First-principles data

Compound & System & Functional & Electron affinity [eV] \\
\hline
O1 Sn1 & 2D sheet, in-plane uniaxial ε = +2.25%, ⊥ shortest lattice translation, other dimensions kept constant & DFT (PBE) & 2.42 \\